First-principles data

## La8Pd2Se2S3O in C2/m
DFT (PBEsol) results
mean density of states in a window of roughly ±0.4 eV centred on E_F: 0.597 states/eV per atom
ΔE_mix vs. P2/m La4PdSeS2 and P2/m La4PdSeO2: 26.05 meV per atom

## intermetallic Sr2Pt4GaAl3 in C222, point defect La_{Sr}, substitution level 1/6
vdW-DF-C09 results
mean density of states in a window of roughly ±0.4 eV centred on E_F: 0.520 states/eV per atom

## intermetallic TiNbZn2 in P4/mmm, neutral point defect H_{i}, 32 atoms/cell
HSE06 hybrid DFT results
mean density of states in a window of roughly ±0.4 eV centred on E_F: 0.448 states/eV per atom

## Ti3As (titanium arsenide) in I-4, point defect Ge_{As}, Ge doping level: 25%
r2SCAN meta-GGA results
mean density of states in a window of roughly ±0.4 eV centred on E_F: 0.830 states/eV per atom

## Ag4Al3 in R3
WC results
mean density of states in a window of roughly ±0.4 eV centred on E_F: 0.310 states/eV per atom

## δ3-MoN, point defect Al_{Mo} (site 1 of 2), substitution level 1/16
HSE06 hybrid DFT results
mean density of states in a window of roughly ±0.4 eV centred on E_F: 0.300 states/eV per atom

## intermetallic Co5Pd3 in I4/mmm, point defect Ni_{Co} (next to 8 Co and 4 Pd), substitution level 1/20
DFT-LDA results
mean density of states in a window of roughly ±0.4 eV centred on E_F: 1.235 states/eV per atom
spin polarization P close to the Fermi level: -64.31 %
M_tot per cell: 37.45 μ_B
maximum site-projected spin moment: 1.757 μ_B

## intermetallic Ir2Cu3Al5 in C2/m, point defect Ag_{Cu} (10-fold site), substitution level 1/12
DFT-LDA results
mean density of states in a window of roughly ±0.4 eV centred on E_F: 0.317 states/eV per atom

## intermetallic Ni2In3 in P-3m1, point defect Sc_{Ni}, Sc doping level: 16.7%
WC results
mean density of states in a window of roughly ±0.4 eV centred on E_F: 0.458 states/eV per atom

## intermetallic Sr2In in P31m, neutral point defect In_{i}, 27 atoms/cell
optB88-vdW results
mean density of states in a window of roughly ±0.4 eV centred on E_F: 0.851 states/eV per atom

## HfZr3N4 (hafnium zirconium nitride) in P-6m2, neutral point defect Hf_{Zr} (site 2 of 2), 32 atoms/cell
DFT (PBEsol) results
mean density of states in a window of roughly ±0.4 eV centred on E_F: 0.258 states/eV per atom

## Hf2NbCr2N5 in R3m, B substituting for N (next to 3 Hf and 3 Nb), 1 in 20
DFT (PBEsol) results
mean density of states in a window of roughly ±0.4 eV centred on E_F: 0.392 states/eV per atom
spin polarization P close to the Fermi level: 12.55 %
M_tot per cell: 18.36 μ_B
maximum site-projected spin moment: 2.121 μ_B